First-principles data

## (10-10)-oriented Al2O surface (P-3m1, trigonal)
r²SCAN+rVV10 results
E_vac − E_F: 3.83 eV

## LaNb3O9 (C2/m)
PBEsol results
mass density: 5.99 g/cm^3
ΔE vs. competing phases: 1 meV per atom

## Sc2Hf3Ir3Cu2Sn2Sb3 (R3m)
r2SCAN results
bulk elastic modulus: 133 GPa

## ZrRb2Te3O12 (R-3m, rhombohedral)
r2SCAN results
total magnetic moment per atom: 0.00 μ_B/atom

## Ga16CdY7 (P6/mmm, hexagonal)
r2SCAN results
ΔH_f: -0.63 eV atom⁻¹

## Cr4O5F2 (P-1, triclinic)
r²SCAN+U+rVV10 results
ΔH_f: -2.48 eV atom⁻¹

## HgBa35O36 (P3m1, trigonal)
r2SCAN results
total magnetic moment per atom: 0.00 μ_B/atom

## Zn5Ni4MgGe2 (Imma, orthorhombic)
r²SCAN+rVV10 results
total magnetic moment per atom: 0.00 μ_B/atom

## Mg2PI (P-3m1, trigonal), sulfur substituting for phosphorus (SP)
the study of a defect in HSE06 (with r²SCAN+rVV10's lattice and size correction) results
donor level below the CBM (HSE06): 0.24 eV
defect acceptor ionization energy E_A − E_V calculated with HSE06: 2.74 eV
deepest defect level from the nearest band edge (HSE06): 0.24 eV

## PdAuBe2 (Fm-3m)
r2SCAN results
mass density: 11.18 g/cm^3
ΔE vs. competing phases: 15 meV per atom
E_coh: 4.12 eV atom⁻¹
density of states at the Fermi level: 0.30 per eV per atom

## SiS2 (C2, monoclinic)
r2SCAN results
ΔH_f: -0.72 eV atom⁻¹
experiment: SiS2 (Ibam): formation enthalpy = -250.6 kJ/mol (298 K)

## (111)-oriented SnNi4Y surface (F-43m, cubic), no spin
r2SCAN results
surface energy per unit area: 1.55 J m⁻²